First-principles data

Formula	Symmetry	Case	Theory	Remark	Result
uranium oxyselenide	P4/nmm	(1 0 0) facet, thickness t = 3.8 Å	PBEsol	-	net magnetic moment μ 0.67 Bohr magnetons per atom
AgGaSO	I212121	-	optPBE-vdW	doubtful: the gap is so narrow that the bands may be inverted	electron band mass 0.15 m_e
YMnSiN	-	(100) film, about 7 Å thick (on the ordered crystal's own axes), with Co for the outermost Mn	HISS	-	maximum site-projected spin moment 3.354 Bohr magnetons
Hf3S4Te2	C2/m	-	rVV10	doubtful: the average over energy may be far from the value at the Fermi level itself, and can even change the other way	electronic DOS in a window of about ±0.4 eV centered on the Fermi energy 0.185 states/eV per atom
SnGe5SSe5	Pm	-	PBEsol	doubtful: it relaxed to a cell whose proportions differ from the given one's by over 8%	volume 22.2 A^3/atom
ordered HgSe0.5Te0.5	P-4m2	(1 0 0) facet, thickness t = 20.2 Å	Stillinger-Weber (force field)	-	surface energy γ 0.46 J/m^2
Ni3Zn3Ga	R-3m	-	HSE06	-	electronic DOS in a window of about ±0.4 eV centered on the Fermi energy 0.312 states/eV per atom
Ba2VO4	P21/c	-	r²SCAN+rVV10	doubtful: it includes the strain energy of another functional's geometry	formation energy per atom -3.05 eV per atom
VSnS4	Pmn21	two-dimensional crystal, 1L	r²SCAN+rVV10	-	maximum site-projected spin moment 1.127 Bohr magnetons
Sc4GeS2	P21/m	Al_Ge, sublattice concentration 1/4	r2SCAN	-	substitutional energy 1.40 eV
ordered TaSe1.75S0.25	Cm	-	rev-vdW-DF2	-	computed energy gap 0.00 eV
Rb2NaHgF6	I4/m	Cs substituting for Rb, 1 in 6	vdW-DF3-opt1	-	electronic DOS in a window of about ±0.4 eV centered on the Fermi energy 0.504 states/eV per atom
CaGa3Al	I4mm	-	PET-OMat-S (machine-learned potential)	-	formation energy per atom -0.33 eV per atom
Ba2Ag2CoO2Se2	I4/mmm	(1 0 0) facet, thickness t = 4.0 Å	HSE06	-	maximum site-projected spin moment 2.589 Bohr magnetons
Cu2MnSiS4	I-42m	Al_Si, sublattice concentration 1/5	vdW-DF2	-	total spin magnetic moment of the cell 24 Bohr magnetons; maximum site-projected spin moment 4.135 Bohr magnetons
MoTlOCl4	-	P_O in a sheet, sublattice concentration 1/4	HSE06	-	computed largest energy gap near the Fermi level 2.084 eV; computed highest occupied to lowest unoccupied eigenvalue gap 2.084 eV; total spin magnetic moment of the cell 3 Bohr magnetons; maximum site-projected spin moment 0.472 Bohr magnetons
CuCdAlS3	Cm	(0 1 0) facet, thickness t = 3.8 Å	PBEsol	-	surface energy γ 0.43 J/m^2
TaNiSi	Pnma	Ni_Ta^0, 24-atom supercell	r2SCAN	doubtful: the result may have an error that comes from the set-up or the analysis	average outward relaxation of the first-neighbor shell around the defect -0.015 Å
Hf2Nb4CN5	P3m1	neutral Nb vacancy (site 1 of 4), 48-atom cell	r2SCAN	-	average outward relaxation of the first-neighbor shell around the defect 0.059 Å; largest host-atom relaxation distance 0.097 Å
CrPd6Sn	P4/mmm	Pd_Cr^0, 32-atom supercell	r2SCAN	-	average outward relaxation of the first-neighbor shell around the defect 0.023 Å; largest host-atom relaxation distance 0.034 Å
In2SiS2Se	P-1	-	rVV10	-	bulk modulus 20 GPa
In3As2Sb	Pmm2	Se substituting for As (site 2 of 3), 25% Se	r2SCAN	-	a 4.491 Å; lattice constant b 13.49 Å; c-axis length 6.263 Å; ⟨d⟩ from the doped site to its 4 NNs 2.776 Å; relative change in volume per atom 3.117 %
Mg6CoSn2	P-62m	Cu_Mg (13-fold site), sublattice concentration 1/18	PET-OMat-S (machine-learned potential)	-	substitutional energy 0.54 eV
SrAc2S2H4	I4/mmm	neutral S interstitial, 45-atom cell	r2SCAN	-	computed largest energy gap near the Fermi level 2.000 eV; computed highest occupied to lowest unoccupied eigenvalue gap 2.000 eV